DFT results

## Hf4Se4TeS3 (P3m1)
GW (G0W0 from r2SCAN) results
theoretical energy gap: 1.28 eV